Computed values

Task: estimate the r2SCAN+rVV10 result for a single Cu adatom on Cu(100) with Ir in a quarter of its top layer (remark: the added element's arrangement is assumed).
Answer: d$_{min}$(adatom–Cu) at the saddle point of the lowest-energy hopping path 2.34 Å, vertical distance above the clean surface's outermost atom at the saddle of the minimum-barrier hop 1.93 Å, atoms-in-molecules (AIM) charge at the saddle point of the minimum-barrier hop 0.13 e and magnitude of the adatom's Hirshfeld spin moment at the transition state of the lowest-barrier hop 0.00 Bohr magnetons